| Formula | Symmetry | System | Functional | Total (electronic + ionic) dielectric constant |
|---|---|---|---|---|
| KGaSe2 | C2/c | (001) in-plane biaxial strain of +2.4%, no out-of-plane cell relaxation | DFT (r2SCAN) | 8.3 |